Q: What does HSE06 hybrid DFT give for a Re-on-Pb substitution (RePb) in tetragonal PTO (P4mm) (remark: spin-orbit coupling matters here, and is left out; less sure for a partly filled d or f shell; a charge may not be stable; the host's gap is unsure)?
A: The double acceptor level (-/2-) above Ev is 2.62 eV, the double acceptor level (-/2-) below Ec is 0.49 eV, the triple acceptor level (2-/3-) above Ev is 2.67 eV and the triple acceptor level (2-/3-) below Ec is 0.45 eV.

Task: estimate the harmonic transition-state theory on r²SCAN+rVV10//rev-vdW-DF2 result for oxygen loss from adsorbed HCOOH (HCOOH* → CHOH* + O*) on the Ir(211) slab carrying 1.6 preadsorbed C5H4Me groups per nm² (lateral cell area: 1.82 nm²) (remark: the same calculation in rev-vdW-DF2 missed its lab check on clean surfaces' barriers; any barrier to entering the layer is left out).
Answer: common logarithm of the reaction probability per surface collision from the gas phase at 300 °C, layer blocking not included 0.0

Q: What does ωB97M-V/SMD//B3LYP-D4 with no outer waters give for the [CeF4(H2O)3]⁻ anion in water (distorted capped trigonal prismatic, doublet)?
A: The q_IAO(Ce) is 1.41 e, the IAO charge per coordinated F (avg.) is -0.64 e, the mean IAO partial charge on the H₂O ligands is 0.05 e, the IAO partial charge of the most positively charged hydrogen atom is 0.417 e and the Ce spin population is 1.00.

Q: What does r²SCAN+rVV10 give for the reaction Sr-O + H2 → Sr-H + H-O of one molecule with one Sr-O bond in non-crystalline SrTiO3 (site: 2.48 Å Sr–O bond (typical), attacked Sr CN 6 (O), leaving O with 1 Ti and 3 Sr neighbours at 99°, 110° and 149° to the bond, transition state) (remark: a learned potential made the glass; other bonds change too; reducing the cations instead may be far more favourable; the attacked bond doesn't fully break)?
A: The imaginary frequency ωi of the unstable mode in an otherwise rigid glass is 313 1/cm, the interatomic distance from the attacked Sr center to the leaving-group O is 3.25 Å, the internuclear distance r between the target strontium and the molecule's hydrogen atom that attacks it is 2.41 Å, the interatomic distance between the reacting molecule's attacking H and the migrating H is 1.56 Å and the O···H distance (leaving atom to transferred atom) is 0.97 Å.

Task: estimate the r²SCAN+rVV10 result for the reaction ZrCl4 → ZrCl3* + Cl* (dissociative adsorption) on clean amorphous InGaZnO4 surface (lateral cell size 1.16 nm²) (remark: one patch of a glass that a learned potential made).
Answer: Δμ (outward, per cell), adsorbed products minus pre-step surface -0.27 e Å

Q: What does r²SCAN on r²SCAN+rVV10 geometries give for a substrate-free Hf0.5Zr0.5O2 film 3 cation layers thick, cut parallel to the (100) plane of the tetragonal P42/nmc crystal (3.6 x 3.6 x 5.2 Å reference cell for hkl, interleaved Hf and Zr planes, uncovered surfaces) (remark: not checked against measurements; the film left that phase as it relaxed, and what it became depends on the search)?
A: The magnitude of the vacuum-level offset between the two faces is 0.43 eV.

Q: What does PBEsol on rescaled r²SCAN geometries give for a freestanding (0001) thin film (t = 1.1 nm) of NbSi2 (niobium disilicide) (P6_222) (thickness of 5 atomic planes) (remark: not checked against measurements)?
A: The formation energy per atom relative to the parent bulk crystal at 0 K is 0.416 eV atom⁻¹ and the excess energy normalized by the nominal surface area at 0 K is 2.52 J/m^2.

Task: estimate the r2SCAN meta-GGA result for an O atom (bonded to 2 In and 2 Zn; 3.80 Å from the defect) at interstitial H (charge -1; as H on metal; nearest metals In at 1.8 Å, Zn at 2.4 Å, Zn at 2.5 Å, In at 2.8 Å and Zn at 3.0 Å) in amorphous indium gallium zinc oxide with an atomic ratio of In:Ga:Zn = 2:1:3 (remark: such values missed their lab check; a learned potential made the glass; usually not the lowest form at this charge).
Answer: ¹⁷O quadrupole coupling constant (C_Q) 1.45 MHz and ηQ 0.40

Task: estimate the r2SCAN meta-GGA result for Rh at the Σ13 (431)[-111] STGB in bcc Mo (replacing Mo at the most compressed boundary site, coverage of one solute atom per 1.01 nm²) (remark: this method missed its lab check).
Answer: segregation energy from substitutional solution in bulk molybdenum (negative when the solute is bound) -1.03 eV

Q: What does PBEsol (partly with r²SCAN force constants) + T-matrix give for P on Mg's site in MgO (Fm-3m) (charge +3) (remark: not checked against measurements; the defect's scattering is probably a little low; a charged defect's resonance can depend on the cell's size)?
A: The lowest resonance frequency in phonon scattering from the phase shifts, including broad resonances is 10 THz.

Task: estimate the r2SCAN meta-GGA result for a defect pair of a substitutional Au dopant and vanadium in an interstitial position in Si (silicon) (energetically preferred configuration in each charge state).
Answer: relaxation volume of the defect with charge -1, electron chemical potential at the VBM 8.0 Å3, V_rel (q = -1, EF = CBM) 10.9 Å3, biaxial strain coefficient of the formation energy ((001) plane, tensile strain positive) in charge state -1, Fermi energy at the valence-band maximum -62 meV/%, dE_f/dε for uniaxial stress ∥ [110] (ε > 0 in tension, q = -1, EF = E_VBM, min. over orientations) -55 meV/% and strain coefficient of the formation energy (tension positive) for uniaxial loading along [110] with free lateral relaxation, most positive over orientations, charge -1, Fermi level at EV -2 meV/%

Q: What does r²SCAN+rVV10 give for a shorted capacitor of wurtzite ZnO (0001) between CoAl(110) electrodes (8 cation planes thick, CsCl-type CoAl strained to fit the film, single domain, at the interface that the polarization points toward) (remark: not checked against measurements; an interface reacted)?
A: The interplanar distance from the film's interfacial cation layer to the nearest electrode plane is 2.35 Å, the vertical buckling in the electrode's terminating layer at the interface is 0.08 Å, the area-normalized Bader charge of the adjacent half-electrode is -0.22 e/nm², the ⟨q_Bader⟩ of the film's outermost O atoms is -1.25 e and the height of the film's outermost O atom relative to its last cation plane is -0.68 Å.